First-principles data

When V_O + 1H defect complex in low-density a-InGaZnO4, ρ = 5.24 g cm⁻³ is calculated with HISS (remark: a learned potential made the glass; not checked against measurements; some of its traps are shallow in r2SCAN, and may ionise in a larger cell), the standard deviation of the ε(+1/-1) transition level across defect sites is 0.28 eV and the site-to-site standard deviation of the +1/-1 thermodynamic transition level, allowing any energy-lowering hop in each charge state is 0.29 eV.